DFT results

trigonal GeSSe [P3m1]; DFT (LDA); shear modulus (Hill average): 22.63 GPa; Young's modulus (Hill average): 58.61 GPa; elastic constant C11: 131.3 GPa; elastic constant C12: 45.31 GPa; elastic constant C13: 34.57 GPa; elastic constant C33: 36.56 GPa